Simulation summary

- gaseous carbon tetrachloride (CCl4), C atom (bonded to 4 Cl), gas phase, single molecule: r²SCAN+rVV10 C-Cl bond distance 1.77 Å